DFT results

the Σ3 (44-5)/(-2-27)[1-10] asymmetric tilt grain boundary in CsCl-type RhAl
functional: DFT-r2SCAN
smallest distance between two Al atoms: 2.65 Å
shortest Al-Rh contact: 2.45 Å
smallest distance between two Rh atoms: 2.73 Å